First-principles data

TiSnGe2O8 (Immm) by HSE → mixing energy relative to SnGeO4 and TiGeO4 in the Cmmm structure 17.46 meV per atom